Calculated properties

At the DFT (r2SCAN) level, SmPt2Si2 (space group P4/nmm, No. 129) shows an elastic shear modulus of 51.4 GPa, a Young's modulus E of 140 GPa, a Poisson's ratio of 0.36, a calculated density of 11.3 g cm⁻³, a bulk modulus of 164 GPa and an A_U of 1.7.